First-principles data

* amorphous HfO2 with 6.7 F atoms/nm², F atom (in ClF; bonded to Cl, and to Hf of the surface) of reacted ClF3 (split into ClF2 (on Hf) and F (on Hf)), coverage 0.84 × 10¹⁴ cm⁻²: r2SCAN ΔSCF on r2SCAN+rVV10 geometries (remark: not checked against measurements; one small patch, and a learned potential made the glass; the surface is metastable, as it has a lower form; other products may be lower) initial-state contribution to the F 1s core-level shift relative to F bonded to Cl in gaseous ClF3, a mean over 3 such atoms -0.42 eV
* ordered Hf0.5Zr0.5O2 (space group Pc), substitutional C on the O site (C(O)), at an O site coordinated by 2 Hf and 2 Zr (mean distance 2.19 Å), magnetic moment 1 μB in charge state +3 and 0 μB in charge state +2: DD-r2SCAN (remark: it has rearranged away from the named sites) configuration-coordinate difference ΔQ between the q = +3 and q = +2 equilibrium geometries 2.93 amu^½ Å, largest atomic displacement between the +3 and +2 charge states 0.17 Å
* In-Zn-O in the amorphous phase (In:Zn at. ratio 2:1), O atom (bonded to 2 In and 2 Zn at 1.95 to 2.51 Å), pristine structure from quench run 7: r2SCAN (remark: such values missed their lab check; a learned potential made the glass) ¹⁷O quadrupole coupling C_Q (eQV_zz/h) 2.41 MHz, EFG asymmetry parameter η 0.07
* gas-phase dissociative ionization e⁻ + NbF4(OiPr) → NbF3(OiPr) + F⁺ + 2 e⁻: ωB97M-V//ωB97X-D3(BJ) (remark: not checked against measurements) reaction threshold energy from thermochemistry at 0 K 22.78 eV
* Cu(111) (clean surface), N atom (bonded to 3 C and Al) of intact adsorbed AlH3(NEtMe2), coverage 1.14 × 10¹⁴ cm⁻²: PBEsol ΔSCF on r2SCAN+rVV10 geometries (remark: its lab check passed, but had no case like this; at best metastable, as a reacted form is lower; the hole is probably overscreened in this small cell) N 1s binding energy (referenced to the Fermi level, calibrated to one measured line) 401.27 eV
* wurtzite GaN (space group P63mc), substitutional Mn on the Ga site neighboring substitutional Mg on the Ga site (Mn(Ga)–Mg(Ga)), charge -1, spin 2, about Cs symmetry, nucleus: Ga with 4 N at 1.92 to 1.95 Å, 3.21 Å from the atom with the most spin, mean of 2 alike: HSE06 (remark: the isotropic part lacks core polarization) smallest-magnitude principal value of the ⁶⁹Ga hyperfine tensor 11.6 MHz, ⁶⁹Ga A-tensor eigenvalue of intermediate magnitude 12.6 MHz, principal value of A(⁶⁹Ga) with the greatest magnitude 14.8 MHz
* O/Ru(0001) at a coverage of 5.3 atoms/nm², recoil ejection of O from the surface, single trajectory, topmost O bonded to 3 Ru atoms of the slab and given 5.67 eV of kinetic energy along the outward normal, 0.76 nm² supercell, T = 0 K: r2SCAN molecular dynamics normal component of the O kinetic energy after 6.82 fs 4.12 eV, normal component of the O kinetic energy after 15.82 fs 1.85 eV, normal component of the O kinetic energy after 29.09 fs 0.93 eV, normal component of the O kinetic energy after 43.62 fs 0.59 eV, normal component of the O kinetic energy after 64.62 fs 0.40 eV
* a-InGaZnO (In:Ga:Zn = 1:2:1), O atom (bonded to 3 In and 1 Zn; 3.23 Å from the defect) at interstitial H (charge +1; as a hydroxyl; nearest metals Ga at 2.5 Å, In at 2.7 Å, In at 3.0 Å, Zn at 3.0 Å and Ga at 3.1 Å): r2SCAN (remark: not checked against measurements; a learned potential made the glass; without the cell's charged background, about 0.2 eV higher per unit of positive charge; with the core hole its sign may differ) O 1s binding energy shift without final-state effects, relative to the O average in the defect-free film 0.33 eV, initial-state O 1s core-level binding energy shift relative to the same atom in the defect-free structure 0.04 eV
* TaC (space group Fm-3m), Bi diffusion by exchange with a vacancy, Ta-site substitutional–vacancy pair, vacancy also on the Ta site: r2SCAN Bader charge of Bi in the lowest-energy configuration 1.47 e, μ(Bi) in the lowest-energy state 0 μB, relaxation volume in the lowest-energy state 7.9 Å3, closest Bi-C contact in the lowest-energy structure 2.25 Å
* gaseous Si(NsBu2), name: (di-sec-butylamido)silicon: G0W0@ωB97X-D3(BJ)//ωB97X-D3(BJ) (remark: not checked against measurements) E_B of occupied level 13 (numbered from the HOMO, degenerate levels grouped) 14.6 eV, E_B of occupied level 14 (numbered from the HOMO, degenerate levels grouped) 15.1 eV, E_B of occupied level 15 (numbered from the HOMO, degenerate levels grouped) 15.7 eV, E_B of occupied level 16 (numbered from the HOMO, degenerate levels grouped) 16.0 eV, E_B of occupied level 17 (numbered from the HOMO, degenerate levels grouped) 16.5 eV, E_B of occupied level 18 (numbered from the HOMO, degenerate levels grouped) 19.0 eV
* W(110) (clean surface), O atom (in C4H10O2P; bonded to P, and to W of the surface; accepting an H bond from O) of reacted BuPO3H2 (split into C4H10O2P (on W) and OH (on W)), coverage 0.67 × 10¹⁴ cm⁻²: r2SCAN ΔSCF on r2SCAN+rVV10 geometries (remark: its lab check passed, but had no case like this; other products may be lower) O 1s binding energy (referenced to the Fermi level, calibrated to one measured line) 530.93 eV
* aqueous [Pb(SO4)(OH)(H2O)]⁻, distorted trigonal pyramidal, singlet, ligand bound by 1 sulfuryl O; ligand, in any protonation state: sulfate: ωB97M-V/SMD//B3LYP-D4 with no outer waters net atomic charge of lead from intrinsic atomic orbitals 1.28 e, IAO charge on the SO4 ligand -1.64 e, IAO charge on the hydroxide ligand -0.68 e, sum of IAO atomic charges over the coordinated water molecule 0.04 e, net atomic charge of the most positive H from IAO population analysis 0.416 e
* baddeleyite (ZrO2), substitutional Si on the Zr site neighboring substitutional C on the O site (Si(Zr)–C(O)), charge +1, spin 1/2, on the O site with 4 Zr at a mean 2.21 Å, about C1 symmetry, nucleus: C with 1 O at 1.43 Å, 1 Si at 1.86 Å and 2 Zr at 2.38 to 2.79 Å, part of the defect and with the most spin: r2SCAN on HSE06 geometries (remark: this charge is never the stable one) N↑ − N↓ in the atom's Voronoi cell 0.722 electrons
* alpha-SnO (space group P4/nmm), interstitial Al: DD-RSH-CAM (remark: this charge state isn't settled) distance between Al and its nearest neighbor O in the +2 charge state 1.83 Å
* AlEt3 adsorbed on fluorinated rutile TiO2(110), with 5.2 terminal F and 5.2 bridging F per nm², coverage 0.87 per nm², reacted: split into AlC2H5 (on F and O) and C4H10 (unbound), 2 Al-C bonds opened and 1 C-C bond formed: RPBE-D3//r2SCAN+rVV10 (remark: not checked against measurements; depends on the slab's thickness; counts from the monomer, though the vapour can be largely dimers; the surface is metastable, as it has a lower form; other products may be lower) reactive adsorption energy E_ads vs. gas-phase adsorbate (more negative = stronger binding) -4.94 eV
* an extra Ge atom in amorphous SiO2 with one OH group to six Si, charge +2, Fermi level at mid-gap, mean over cells' lowest sites: DD-PBE0 on r2SCAN geometries (remark: not checked against measurements; the glass is a bond-switching model) solution energy relative to a free Ge atom -1.72 eV
* In-Ga-O in the amorphous phase (In:Ga at. ratio 3:1), O atom (of a hydroxyl; neighbours Ga at 1.88 Å (which has 5 O), In at 2.16 Å (6 O), In at 2.63 Å (6 O); H at 0.991 Å; 0.99 Å from the defect) at interstitial H (charge -1; as a hydroxyl; nearest metals Ga at 2.3 Å, Ga at 2.4 Å, In at 2.8 Å, In at 3.0 Å and In at 3.1 Å): LAK ΔSCF on r2SCAN geometries (remark: a learned potential made the glass; it may ionize in a larger cell; metals trap two of the electrons, and in HSE06 such forms are almost never as stable as charge +1; without the cell's charged background, about 0.2 eV higher per unit of positive charge) ΔE_B(O 1s) with respect to the pristine-film O average 1.11 eV
* solid Cr(C5H5)(CO)3H, molecular crystal, space group P21/c, 4 formula units per primitive cell: r2SCAN+rVV10//rev-vdW-DF2 (remark: the same calculation in rev-vdW-DF2 missed its lab check on differences between like compounds) static sublimation energy without vibrational contributions 89.5 kJ mol⁻¹, enthalpy of sublimation at 298 K 85.0 kJ mol⁻¹
* hydroxylated α-cristobalite SiO2(101) (single silanols, 4.9 OH/nm²), band of the bend of OH bonded to Si (the 2nd highest in wavenumber of 3 such; one mode per cell) at the reacting site after the step O-H* + RuCpEt(CO)2 → O-Ru(C5H5)(CO)2* + C2H6, simulation cell of 1.6 nm²: r2SCAN+rVV10 (remark: not checked against measurements; the product may have lower forms) integrated IR absorption intensity per cell, polarised along the surface normal 9.3 km/mol
* GaSb (space group F-43m), under a constant hydrostatic tension of 2 GPa, in tension along [111], other stresses relaxed, stress and strain counted from the hydrostatic state: r2SCAN Ga-Sb bond length (most elongated bond of this type) under a tensile strain of 12.5% 3.008 Å, Ga-Sb bond length (most elongated bond of this type) under a tensile strain of 13.8% 3.061 Å, Ga-Sb bond length (most elongated bond of this type) under a tensile strain of 15% 3.111 Å, Ga-Sb bond length (most elongated bond of this type) under a tensile strain of 15.6% 3.143 Å, Ga-Sb bond length (most elongated bond of this type) under a tensile strain of 16.2% 3.175 Å, Ga-Sb bond length (most elongated bond of this type) under a tensile strain of 17.5% 3.242 Å
* elementary step HCOOH* ⟶ COOH* + H* on an Ir(111) surface precovered with hexafluoroacetylacetonate at 1.9 nm⁻², 1.61 nm² cell, hfac: hexafluoroacetylacetonate: RPBE//rev-vdW-DF2 (remark: any barrier to entering the layer is left out) E_a,app (from the gas-phase reactant) 1.04 eV
* Al(CH3CH(CH2)CH3) adsorbed on Al-terminated Ni2Al3(10-11): r2SCAN+rVV10//rev-vdW-DF2 (remark: the same calculation in rev-vdW-DF2 missed its lab check) formation energy relative to Al(s), CH4(g) and H2(g) 2.01 eV
* diffusion of the Mo vacancy along the coincidence interface of tetragonal MoSi2(110) with two sheets of graphene, surface cell ratio 4:13, relative rotation 13.9°, residual graphene strain 2.1% / 1.8%: RPBE+D4 (remark: the same calculation in r2SCAN missed its lab check; an idealized interface; its electronic state is unsure; its dispersion energy is unsure) energy of the defect at the boundary minus that of the same defect in bulk MoSi2 -2.20 eV
* aqueous cleavage of the Si-N bond of Si(OSi(OH)3)(OH)2-NHSiH3 (a cluster model of nitride with silica on it) by H2F3⁻, 3 extra explicit H2O, [etchant] = 1 M, associative pathway: PBE0-D3(BJ)/SMD//B3LYP-D4 (remark: this method missed its lab check; the change with temperature is unreliable; ωB97M-V's Si-N barriers are far below those from measured etch rates) log10 k (Eyring, per bond, k in s⁻¹, 80 °C, 1 M etchant) 5.5
* bilayer of GaSe-type Ga2SeTe (Te-Ga-Ga-Se from the bottom) on ZrSe2 sliding from AbC AbbA to AbC BccB stacking, sites labeled bottom to top, uppercase for anions and lowercase for cations, strained to the same lattice parameter: LDA (remark: not checked against measurements; rough, as the gap is nearly or fully closed; the LDA lacks long-range dispersion) interlayer binding energy (in AbC AbbA stacking) 13.59 meV/Å²
* orthorhombic Hf0.5Zr0.5O2(100) on amorphous SiO2, Zr atom (bonded to 6 O at 2.05 to 2.26 Å and 1 Si at 2.83 Å; 4.0 Å from the defect's centre; 1.4 Å into the orthorhombic Hf0.5Zr0.5O2 from the interface) at an O vacancy with added H (charge -1; 0.3 Å into the amorphous SiO2 from the interface) in a stack: r2SCAN ΔSCF on HSE06 geometries (remark: atoms' shifts narrowly missed their lab check; one small model of the interface; the alloy is an ordered stand-in; atoms move off their sites) chemical shift of the Zr 3d line relative to its mean in defect-free orthorhombic Hf0.5Zr0.5O2 -0.42 eV
* TaN (space group P-6m2), Br interstitial defect (Br(i)), Br on the N site with the host atom pushed off it, p(HBr) = p(H2) = 1 bar, assuming no compound formation: r2SCAN+rVV10 on rescaled r2SCAN geometries (remark: not checked against measurements; the small cell strains the interstitial, raising its energy) base-10 logarithm of the solid solubility of bromine at 100 °C in atoms per matrix atom -171.0, base-10 logarithm of the solid solubility of bromine at 400 °C in atoms per matrix atom -97.2, base-10 logarithm of the solid solubility of bromine at 800 °C in atoms per matrix atom -62.9
* a-InGaZnO4 at a low density of 5.24 g/cm³, O atom (neighbours In at 2.11 Å (which has 4 O), In at 2.14 Å (4 O), In at 2.20 Å (5 O), In at 2.32 Å (6 O); 3.58 Å from the defect) at an O vacancy with one H 4.1 Å away (charge 0; as H on metal; the missing O was bonded to 2 In and 1 Zn; the metals nearest to the vacant site are In at 1.8 Å, In at 1.9 Å, Zn at 2.2 Å, Zn at 2.5 Å and In at 3.5 Å): LAK on r2SCAN geometries (remark: a learned potential made the glass; this form is never the stable one in HSE06) N_s↑ − N_s↓ in the atom's PAW sphere 0.004 electrons, p-orbital spin population in the atom's PAW sphere 0.042 electrons
* wurtzite AlN (space group P63mc), substitutional Zn on the Al site neighboring substitutional Hf on the Al site (Zn(Al)–Hf(Al)), most stable configuration of each charge state: r2SCAN (remark: not checked against measurements) charge-state -1 relaxation volume, Fermi level pinned to the valence band edge 13.0 Å3, relaxation volume in charge state -1 with the Fermi level at the conduction band minimum 6.2 Å3, dE_f/dε_∥ ((001) biaxial strain, tension positive, charge state -1, E_F = E_VBM) -388 meV/%, lowest slope of formation energy vs. tensile strain among defect orientations, uniaxial stress along [100], charge -1, Fermi level at the valence band maximum -139 meV/%, strain coefficient of the formation energy (tension positive) for uniaxial loading along [100] with free lateral relaxation, most positive over orientations, charge -1, Fermi level at E_V -136 meV/%
* 5-coordinated surface site of GaF3 (01-12), ligand transfer F* + BCl3 → Cl* + BFCl2, which hands Cl to a top Ga atom (originally bonded to 5 F; already with 1 Cl in place of as many F), cell area 2.01 nm²: HSE06-D3(BJ)//r2SCAN+rVV10 (remark: not checked against measurements; other bonds change too; the ligand ends on another atom) overall reaction energy, separated reactants to separated products -1.07 eV, energy to desorb the gaseous product -0.03 eV
* adsorbate-free ZrN(100), ordered monolayer of the amine C12H27N (R-NH2 → RNH2*, R = dodecyl), areal density 4.77 nm⁻², 1-molecule supercell: r2SCAN+rVV10 on rev-vdW-DF2 geometries (remark: not checked against measurements) reaction energy per molecule relative to the uncoated surface and gas-phase molecules (negative = favorable) -1.90 eV, work function of the bare surface 2.28 eV
* RuAl (space group Pm-3m), freestanding (111) thin film (t = 1.12 nm), 13-atomic-layer slab, Al termination on both surfaces, ordered F overlayer adsorbed on the upper one at a coverage of 6.5 atoms/nm², 300 K, current ∥ [10-1]: RPBE on rescaled r2SCAN geometries (remark: not checked against measurements) width-normalised ballistic conductance for a chemical potential shift of -0.2 eV 12.1 G₀/nm, width-normalised ballistic conductance for a chemical potential shift of -0.1 eV 11.5 G₀/nm, width-normalised ballistic conductance for a chemical potential shift of +0.1 eV 9.35 G₀/nm, width-normalised ballistic conductance for a chemical potential shift of +0.2 eV 8.14 G₀/nm